Calculated properties

According to DFT-r2SCAN, the Ca-Pt-Zn compound Ca₃PtZn₂ [Pnma, No. 62] has a r2SCAN resistivity of a square wire of width 8 nm at 300 K of 41.5 μΩ cm.
At the DFT-r2SCAN level, Hf₅Sn₃B (hafnium tin boride) [P6₃/mcm, No. 193] shows a r2SCAN resistivity of a square wire of width 8 nm at 300 K of 38.3 μΩ cm.
At the DFT-r2SCAN level, L12 scandium trialuminide [Pm3̄m, No. 221] shows a r2SCAN resistivity of a square wire of width 8 nm at 300 K of 26.3 μΩ cm.
At the DFT-r2SCAN level, the Li-Ba-Sn compound LiBa₂Sn₆ [P3̄m1, No. 164] shows a r2SCAN resistivity of a square wire of width 8 nm at 300 K of 53.7 μΩ cm.